Compound, Case, Theory, Remark, Result
non-crystalline In-Ga oxide of metal composition In:Ga = 2:1, "In atom (bonded to 6 O; 2.73 Å from the defect) at interstitial H (charge +1; as a hydroxyl; nearest metals In at 2.5 Å, In at 2.7 Å, In at 2.7 Å, In at 2.8 Å and In at 2.9 Å)", HSE06 on r2SCAN geometries, "such values missed their lab check, which had only other elements; a learned potential made the glass", quadrupole coupling C_Q of ¹¹⁵In -259 MHz
non-crystalline In-Zn oxide of metal composition In:Zn = 2:1, "In atom (bonded to 6 O at 2.09 to 2.43 Å), quenched sample no. 3, free of defects", r2SCAN meta-GGA, "such values missed their lab check, which had only other elements; a learned potential made the glass", quadrupole coupling C_Q of ¹¹⁵In 300 MHz; field-gradient asymmetry η 0.43
non-crystalline In-Zn oxide of metal composition In:Zn = 5:1, "In atom (bonded to 6 O at 2.09 to 2.40 Å), quenched sample no. 5, free of defects", HSE06 on r2SCAN geometries, "such values missed their lab check, which had only other elements; a learned potential made the glass", quadrupole coupling C_Q of ¹¹⁵In -224 MHz
"In-Ga-Zn oxide (amorphous, 3:2:1 metal atomic ratio)", "In atom (bonded to 5 O; 3.84 Å from the defect) at an O vacancy holding one H (charge +1; as H on metal; the missing O was bonded to 1 In, 2 Ga and 1 Zn; nearest metals Ga at 1.8 Å, In at 2.0 Å, Ga at 2.6 Å, Zn at 3.1 Å and Ga at 3.2 Å)", HSE06 on r2SCAN geometries, "such values missed their lab check, which had only other elements; a learned potential made the glass", quadrupole coupling C_Q of ¹¹⁵In -240 MHz